Computed values

At the r2SCAN level, NbV (Pm-3m) (remark: doubtful: the cell and its end members may not have kept one structure) shows an enthalpy of mixing ΔH_mix with respect to pure Im-3m vanadium and Im-3m niobium of 62.85 meV atom⁻¹.